Calculated properties

Formula; Space group; Case; Theory; Remark; Result
ClI2K3; P-3m1, no. 164; S substitutional on I, site fraction 1/8; DFT (LDA); doubtful: it includes the strain energy of another functional's geometry; substitution energy 2.88 eV
(010) α-gallium surface; -; 3.9 Å thin film; DFT-PBE; -; "mean distance to the nearest neighbour 2.700 Å; distance between the film's outermost nuclei 1.412 Å; shortest distance between two atoms 2.700 Å"